| compound | symmetry | case | method | remark | result |
|---|---|---|---|---|---|
| HfNi<sub>4</sub>Au | F-43m, cubic | - | DFT (LDA) | - | electronic density of states near the Fermi level (within about 0.4 eV) 0.747 states/eV per atom |
| Ir<sub>7</sub>Ga | Fm-3m, cubic | - | DFT (PBEsol) | - | electronic density of states near the Fermi level (within about 0.4 eV) 0.838 states/eV per atom |
| Nb3Co | Pm-3n | Ir substituting for Co, 1 in 8 | mBEEF | - | electronic density of states near the Fermi level (within about 0.4 eV) 0.949 states/eV per atom |
| Zr<sub>2</sub>V<sub>3</sub>Al | R-3m, rhombohedral | substitutional Sn impurity at the Al site, 1 in 4 | DFT (PBEsol) | - | electronic density of states near the Fermi level (within about 0.4 eV) 1.483 states/eV per atom |
| Sc2Rh4ZnGe | C2/m | - | HISS | doubtful: the average over energy may be far from the value at the Fermi level itself, and can even change the other way | electronic density of states near the Fermi level (within about 0.4 eV) 0.141 states/eV per atom |
| ScZrRh<sub>2</sub> | Fm-3m, cubic | substitutional Nb impurity at the Zr site, 1 in 8 | hybrid DFT (HSE06) | - | electronic density of states near the Fermi level (within about 0.4 eV) 0.647 states/eV per atom |
| TaIrCo | P63/mmc | Nb substituting for Ta, 25% Nb | DFT (PBEsol) | - | electronic density of states near the Fermi level (within about 0.4 eV) 0.685 states/eV per atom |
| gamma-MoC | - | substitutional Na impurity at the Mo site, 1 in 18 | hybrid DFT (HSE06) | - | electronic density of states near the Fermi level (within about 0.4 eV) 0.209 states/eV per atom |
| Ti<sub>5</sub>MoZn<sub>4</sub> | P4/mmm, tetragonal | - | HSEsol | - | electronic density of states near the Fermi level (within about 0.4 eV) 0.548 states/eV per atom |
| WPt2 | Immm | Ca substituting for Pt, 10% Ca | DFT (r2SCAN) | - | electronic density of states near the Fermi level (within about 0.4 eV) 0.610 states/eV per atom |
| Ba2TiRuO6 | Cmmm | - | DFT (r2SCAN) | - | electronic density of states near the Fermi level (within about 0.4 eV) 0.180 states/eV per atom; spin polarisation in the vicinity of the Fermi level -78.83 %; max. atomic spin moment m<sub>s</sub> 1.228 μB |
| SrMgCu2Ga2 | C2/m | In substituting for Mg, 1 in 4 | HSEsol | - | electronic density of states near the Fermi level (within about 0.4 eV) 0.324 states/eV per atom |